Formula; Symmetry; Functional; Volume [Å³/atom]
NbCu; P-6m2, No. 187; SCAN; 15.0